Computed values

DFT-PBEsol gives Hf6GaSb2 in P-62m a density of states within about 0.4 eV of the Fermi energy of 0.389 states/eV per atom.
DFT-PBEsol predicts that a (100)-oriented Li2WO4-IV surface in C2/c (9.8-Å-thick slab) has an E_surf of 0.34 J m-2.
DFT-PBEsol gives a (101)-oriented tetragonal Nb5AlSn2 surface in I4/mcm (9.2-Å-thick slab) an E_surf of 2.03 J m-2.
DFT (LDA) predicts that a (110)-oriented tetragonal Nb5Pd4Au surface in P4/mmm (7.9-Å-thick slab) has a density of states within about 0.2 eV of the Fermi energy of 1.032 states/eV per atom.
DFT-PBEsol predicts that triclinic ordered Hf0.75Ti0.25Se2 in P1 has an average volume per atom of 21.5 Å^3/atom.
optB88-vdW gives monoclinic Si8GeCSn6 in Cm (remark: doubtful: it includes the strain energy of another functional's geometry) a formation energy of 0.29 eV atom⁻¹.
vdW-DF2 predicts that an atomically thin sheet of monoclinic NbCr2Se6 in C2/m (2-layer stack) has an electron work function of 5.75 eV.
DFT-HSE06 gives the (001) surface of Ta2AlO6 in P42/mnm (17.9 Å film) a calculated direct gap E_g,dir of 1.984 eV.